When a Ga atom (neighbours O at 1.78, 1.86 and 1.89 Å; nearest metal In at 2.89 Å; 1.71 Å from the defect) with the most spin in its sphere at an O vacancy (charge +1; the missing O was bonded to 1 In and 2 Ga; nearest metals Ga at 1.7 Å, In at 1.8 Å, Ga at 2.5 Å, Zn at 3.4 Å and In at 3.4 Å) in amorphous InGaZnO4 of low density (5.53 g/cm³) is calculated with HSE06 on r2SCAN geometries (remark: a learned potential made the glass; this form is never the stable one in HSE06), the net s spin on the atom (in its PAW sphere) is 0.063 electrons, the net p spin on the atom (in its PAW sphere) is 0.089 electrons and the net d spin on the atom (in its PAW sphere) is 0.015 electrons.